PET-OMAD-S (machine-learned potential) run on Cu2InBTe2Se2 (space group P1) (remark: without LO-TO splitting) finished: maximum zone-center phonon frequency (no LO-TO splitting) = 520 1/cm
DFT (PBEsol) run on Pd₃TiSi₈ (space group Pm3̄m, #221) (remark: without LO-TO splitting) finished: maximum zone-center phonon frequency (no LO-TO splitting) = 379 1/cm